B2GP-PLYP-D3(BJ)//ωB97X-D3(BJ) gives gaseous Mo(PF3)3 (name: tris(trifluorophosphine)molybdenum) (remark: not checked against measurements) an IE_v of 9.07 eV, an adiabatic ionization energy (AIE) of 8.35 eV, a vertical first electron affinity of 1.59 eV, an EA_adiab of 1.73 eV and a VDE of the anion of 2.12 eV. CCSD(T)//ωB97X-D3(BJ) gives gaseous [CuBr]2 (name: copper monobromide dimer) an IE_v of 9.24 eV. BEEF-vdW on rescaled rev-vdW-DF2 geometries predicts that Ag in place of one W atom in the top plane of the W(110) surface (remark: the same calculation in rev-vdW-DF2 missed its lab check on pure metals) has a substitutional formation energy E_form (Ag supplied by solid silver, W removed to solid tungsten) of 0.52 eV and an E_seg (vs. equivalent site 4.4 Å deep, negative when this site is preferred) of -2.08 eV. PBE0-D3(BJ) predicts that gaseous Sr(OtBu)2 has a coordination bond length Sr-O, central atom to ligand of 2.152 angstrom, an intrinsic atomic orbital charge on the central Sr of 1.92 e and a q_Bader(Sr), central atom of 1.65 e. ωB97X-D3(BJ) predicts that the gas-phase ligand exchange Ru(acac)2(CO)2 + Si2H6 → RuH(acac)(CO)2 + CH3C(O)CHC(CH3)OSiH2SiH3 (acac: acetylacetonate) has a length of the first reactant's ruthenium–oxygen bond undergoing reaction of 2.05 angstrom, a Ru–O Mayer bond order in the first reactant (reacting bond) of 0.96, a Ru Hirshfeld charge (first reactant) of 0.45 e, a length of the silicon–hydrogen bond that reacts in the second reactant of 1.49 angstrom, a BO_Mayer(Si–H) of the reacting bond in reactant 2 of 0.95 and a second reactant's Hirshfeld charge on the reaction-site silicon atom of 0.2 e. HSE06 hybrid DFT gives yttrium and silicon co-doped monoclinic HfO₂ (P21/c) on 6.25% and 3.12% of cation sites respectively, with 1.56% of O sites vacant for charge compensation (cell and ions relaxed to zero stress, single Hf₂₉Y₂SiO₆₃ SQS cell) (remark: not checked against measurements) a calculated band gap (counting any defect levels) of 5.67 eV. RPBE//rev-vdW-DF2 gives CCOH(a) → CCO(a) + H(a) on the Ir(211) facet an ETS − EIS, with the adsorbed reactant as initial state of 1.24 eV. PBE0-D3(BJ)//ωB97X-D3(BJ) gives the gas-phase ion-pair dissociation e⁻ + NbOCl → NbCl⁺ + O⁻ + e⁻ (remark: not checked against measurements) a thermodynamic threshold (T = 0 K) of 13.18 eV. harmonic transition-state theory on rev-vdW-DF2 predicts that the CH₂NCCH* + O* → CHCNCH* + OH* step on the (10-11) surface of Ru (remark: this method missed its lab check on barriers) has a log10 of the forward rate constant in s⁻¹ at 200 °C, per site at unit coverages of -5.6, a log10 of the forward rate constant in s⁻¹ at 300 °C, per site at unit coverages of -2.2, a log10 of the forward rate constant in s⁻¹ at 400 °C, per site at unit coverages of 0.2 and a log10 of the site-normalized backward rate constant in s⁻¹ at unit coverages, 300 °C of 3.0. rev-vdW-DF2//r2SCAN+rVV10 gives the reaction O-SiMe3* + HfCl4 → O-HfCl3* + SiMe3Cl (inhibitor's displacement; following O-H* + SiMe3(NMe2) → O-SiMe3* + HNMe2; the grafted Si is bonded to one O of the surface) on α-cristobalite SiO2(101) with 4.9 single silanols per nm² (1.63 nm² cell) (remark: not checked against measurements) an activation barrier from the adsorbed state of 1.92 eV, a TS energy vs. separated reactants of 1.04 eV, a reverse activation barrier measured from the adsorbed final state of 1.51 eV and an energetic span δE, max(Ej − Ei) with state j after state i, desorption included of 1.92 eV. DFT (PBEsol) predicts that a stack of amorphous HfO2 between W(110) electrodes (remark: one small model of the interface) has a Bader electrons gained by the electrode per unit interface area of -1.81 per nm². HSE06 hybrid DFT predicts that one Si atom replacing C in the vicinity of the SiO₂/4H-SiC(11-20) interface (0.3 Å into the 4H-SiC from interface 2, at a site bonded to 1 O + 3 Si) (remark: one site in one model; its depth differs with its charge) has a net spin polarization N↑ − N↓ in charge state +2 of 0.00 Bohr magnetons, a d(Si–O), shortest bond of the Si atom, q = +2 of 1.589 angstrom and an IAO charge of the Si atom, charge state +2 of 1.46 e. B2GP-PLYP-D3(BJ)//ωB97X-D3(BJ) predicts that gaseous W(PF3) (name: (trifluorophosphine)tungsten) (remark: a ground state's spin is unsure) has an E_elec(S=3) − E_elec(S=2) of 0.15 eV. HSE06 on r2SCAN geometries predicts that an O atom (bonded to 4 Ga; to 3 Ga without the defect; 3.53 Å from the defect) at an O vacancy (charge +2; the missing O was bonded to 3 Ga; nearest metals Ga at 2.6 Å, Ga at 2.8 Å, Ga at 2.8 Å, Ga at 3.0 Å and Ga at 3.2 Å) in amorphous Ga₂O₃ (a-Ga₂O₃) (remark: such values missed their lab check; a learned potential made the glass) has a ¹⁷O NMR quadrupolar coupling parameter C_Q of -4.04 MHz. r2SCAN with HSE06 band edges gives the Asᵢ defect in rhombohedral TiZrPb₂O₆ (R3m, no. 160) (remark: a lower state may be missing; the host's gap is unsure) an E(+1/−1) - E_VBM of 2.62 eV and an E_CBM - E(+1/−1) of 1.26 eV. rev-vdW-DF2 gives the transition state for diffusion of B into the Si-terminated TaSi2(10-12) surface (1.0 B atoms/nm², between its most stable site on the surface and that up to 2.15 Å deep) a maximum displacement of the host atoms of 0.76 angstrom and a host-lattice distortion energy E_dist of 0.59 eV.